Calculated properties

Compound  Symmetry  System  Theory  Largest on-site spin moment [μ_B]
perovskite VYO3  Pnma  (100) slab, slab thickness = 11.2 Å  HSE06  1.621
La2ZnCrO6  R-3  -  mBJ  1.875